First-principles data

MnMoBO₄ in No. 62
functional: r²SCAN+U
bulk modulus K: 160 GPa

Cu(SO₂)₄(AsF₆)₂ in No. 14
functional: r²SCAN+rVV10
bulk modulus K: 18 GPa

Ba2AuSb in Fm-3m
functional: r²SCAN+rVV10
bulk modulus K: 37 GPa

Fe₈NiRh₇ in No. 221
functional: r2SCAN
bulk modulus K: 209 GPa

α-Sr₂CrO₄
functional: r2SCAN
bulk modulus K: 143 GPa

MnSi₂B₂O₈ in No. 62
functional: r²SCAN+U
bulk modulus K: 104 GPa

LiCuFeNbO₅ in No. 5
functional: r2SCAN
bulk modulus K: 116 GPa

ThTe₂ in No. 129
functional: r²SCAN+rVV10
bulk modulus K: 62 GPa

Nb₃VN₄ in No. 194
functional: r2SCAN
bulk modulus K: 312 GPa

La₅GdO₈ in No. 156
functional: r2SCAN
bulk modulus K: 95 GPa

Ti2VFe3Ge3 in Pnma
functional: r2SCAN
bulk modulus K: 134 GPa

AlSi₅B₂₃ in No. 8
functional: r²SCAN+rVV10
bulk modulus K: 169 GPa

FrRbRaSrBi₂ in No. 26
functional: r2SCAN
bulk modulus K: 17 GPa

Ni7O8 in Fm-3m
functional: r²SCAN+U
bulk modulus K: 191 GPa

AgAu₄Zn₂Al in No. 123
functional: r²SCAN+rVV10
bulk modulus K: 141 GPa

NbMoO₄ in No. 29
functional: r²SCAN+U
bulk modulus K: 169 GPa